Q: What does MACE-MPA-0+D3(BJ) (machine-learned potential) give for W$_{2}$Mo$_{2}$S$_{7}$Se (Pm)?
A: The lowest optical phonon at the zone centre (negative if imaginary) is 25.26 cm⁻¹.

Task: estimate the EAM (force field) result for Fe4Co2PtNi (C2/m).
Answer: lowest optical phonon at the zone centre (negative if imaginary) 89.49 cm⁻¹

Task: estimate the LDA result for GaAl2As2Sb (P3m1).
Answer: lowest optical phonon at the zone centre (negative if imaginary) 48.29 cm⁻¹

Q: What does PET-OMat-S (machine-learned potential) give for Sr$_{2}$Zn$_{5}$Cd$_{5}$ (P$\bar{6}$m2)?
A: The lowest optical phonon at the zone centre (negative if imaginary) is 15.65 cm⁻¹.

Q: What does PBEsol+D3(BJ) give for Zn2STe (P63mc)?
A: The lowest optical phonon at the zone centre (negative if imaginary) is 30.52 cm⁻¹.

Q: What does MACE-MPA-0 (machine-learned potential) give for a nanosheet of RuNiCl$_{6}$?
A: The lowest optical phonon at the zone centre (negative if imaginary) is 97.55 cm⁻¹.

Task: estimate the WC result for LaAu (Cmcm) (at p = 0.5 GPa).
Answer: lowest optical phonon at the zone centre (negative if imaginary) 63.14 cm⁻¹

Q: What does r2SCAN give for CsCr$_{2}$P$_{2}$ (I4/mmm)?
A: The lowest optical phonon at the zone centre (negative if imaginary) is 60.29 cm⁻¹.

Task: estimate the PBEsol result for HfZrTi2O8 (Cm) (-1% uniaxial strain along [010]).
Answer: lowest optical phonon at the zone centre (negative if imaginary) 95.57 cm⁻¹, mean electronic relative permittivity 4.892 and long-wavelength refractive index (mean over directions) 2.212

Task: estimate the PBE+D3(BJ) result for GaS (gallium(II) sulfide) (R3m).
Answer: lowest optical phonon at the zone centre (negative if imaginary) 71.57 cm⁻¹

Q: What does GFN1-xTB (tight binding) give for Ge7C5 (R3)?
A: The lowest optical phonon at the zone centre (negative if imaginary) is 94.00 cm⁻¹.

Q: What does rSCAN give for a sheet of GaSe?
A: The lowest optical phonon at the zone centre (negative if imaginary) is 58.10 cm⁻¹.